At the rSCAN level, Na2Cd3Te4 (space group P-43m, No. 215) (under an applied pressure of 0.5 GPa) shows a volume of 34.0 Å³/atom.